{"formula": "Cl5Rb2STa", "sg": "I4mm", "case": "Sb at the S position, 1 out of 4", "xc": "r2SCAN+D3(BJ)-ATM", "total spin magnetic moment of the cell [Bohr magnetons]": 1, "highest spin moment of any atom [Bohr magnetons]": 0.371}
{"formula": "GaSr3Zn3", "sg": "P-1", "xc": "PBEsol", "ΔEf [eV/atom]": -0.25}
{"formula": "Ba4CaZn(110)", "sg": "P4/mmm", "case": "8.7 Å thick", "xc": "AM05", "electron work function [eV]": 0.71}
{"formula": "Zn3V2O8", "sg": "Cmce", "case": "Ag substituting for V, 1 in 4", "xc": "SCAN+rVV10", "remark": "doubtful: it includes the strain energy of another functional's geometry", "energy of substitution [eV]": 12.45}
{"formula": "ordered Mg0.875Zn0.125", "sg": "P-6m2", "case": "neutral Zn vacancy, 48-site supercell", "xc": "LDA", "remark": "doubtful", "electronic density of states near the Fermi level (within about 0.4 eV) [states/eV per atom]": 0.335}
{"formula": "Ba3Nb2O9Sr", "sg": "P-3m1", "case": "Lu at the Nb position, 1 out of 4", "xc": "r2SCAN", "total spin magnetic moment of the cell [Bohr magnetons]": 2, "highest spin moment of any atom [Bohr magnetons]": 0.607}
{"formula": "Na2AgTlF6", "sg": "R3", "case": "neutral Tl interstitial, 30-atom cell", "xc": "DD-RSH-CAM", "remark": "doubtful", "theoretical largest energy gap near the Fermi level [eV]": 1.201, "theoretical HOMO-LUMO gap [eV]": 0.000, "total spin magnetic moment of the cell [Bohr magnetons]": 0.500, "highest spin moment of any atom [Bohr magnetons]": 0.279}
{"formula": "Fe5Ir4", "sg": "I4/mmm", "xc": "PBEsol", "remark": "not the ground state; doubtful: two programs disagree under PBEsol", "net magnetic moment μ [μB/atom]": 0.86}
{"formula": "C3Ti2Zr(110)", "sg": "I4/mmm", "case": "6.7 Å thick", "xc": "BEEF-vdW", "electronic density of states near the Fermi level (within about 0.2 eV) [states/eV per atom]": 0.216}
{"formula": "Ga4ScTi2(101)", "sg": "I4/mmm", "case": "8.3 Å thick", "xc": "PET-OMat-S (machine-learned potential)", "E_surf [J/m2]": 1.29}
{"formula": "AgBi2FO3", "sg": "P21/m", "case": "Mg at the Ag position, 1 out of 4", "xc": "HSE06", "remark": "doubtful: it includes the strain energy of another functional's geometry", "energy of substitution [eV]": -2.62}
{"formula": "LaSSeY", "sg": "R3m", "case": "In at the Y position, 1 out of 7", "xc": "r2SCAN", "energy of substitution [eV]": 3.30}
{"formula": "Cu2MgS2Se2Si", "sg": "Fmm2", "xc": "optPBE-vdW", "compression modulus [GPa]": 64}
{"formula": "Cu2Al2STe3", "sg": "C2", "case": "P substituting for S, 1 in 4", "xc": "HSE06", "remark": "doubtful: it includes the strain energy of another functional's geometry", "energy of substitution [eV]": 1.85}
{"formula": "AgS2Y(100)", "sg": "C2", "case": "16.6 Å thick", "xc": "TASK", "theoretical direct gap Eg,dir [eV]": 2.429}
{"formula": "A15 AlV3", "xc": "MS0", "electronic density of states near the Fermi level (within about 0.4 eV) [states/eV per atom]": 1.207, "spin polarization near EF [%]": -10.93, "highest spin moment of any atom [Bohr magnetons]": 0.422}